DFT results

Task: estimate the ωB97M-V//ωB97X-D3(BJ) result for gaseous Re(NMe2)⁻ (sextet, anion of: (dimethylamido)rhenium).
Answer: electronic spin-state splitting E_quartet − E_sextet 0.53 eV

Q: What does PBE0-D3(BJ)//ωB97X-D3(BJ) give for gaseous OsO⁺ (sextet, cation of: osmium monoxide) (remark: a ground state's spin is unsure)?
A: The electronic spin-state splitting E_quartet − E_sextet is 0.17 eV.